{"compound": "P_Si–H complex near the Si(001)/Si4O5N2 interface", "system": "3.5 Å into the Si from interface 1", "method": "DFT (r2SCAN)", "remark": "one site in one model; one charge is only metastable; its depth differs with its charge; the same calculation in HSE06 missed its lab check", "+1/0 trap level above the silicon valence band edge [eV]": -0.29}
{"compound": "interstitial C near the interface of HfO2/SiO2 on Si(001) (model 2)", "system": "0.1 Å into the amorphous SiO2 from interface 3, the second interface of SiO2 with HfO2, bonded to 2 O + 1 Si at charge +2, bonded to 1 Hf + 1 O + 1 Si at charge -1", "method": "hybrid DFT (HSE06)", "remark": "one site in one model; a metastable level; includes a wider rearrangement of the stack; not converged with the cell's size; this method missed its lab check", "+2/+1 trap level above the silicon valence band edge [eV]": 0.68, "depth of the (+2/+1) transition level below the Si conduction band edge [eV]": 0.44, "(+2/+1) charge transition level above the a-HfO2 VBM [eV]": 3.43, "trap level (+2/+1) below EC of a-HfO2 [eV]": 2.13, "(+2/+1) charge transition level above the a-SiO2 VBM [eV]": 4.27, "trap level (+2/+1) below EC of a-SiO2 [eV]": 3.20}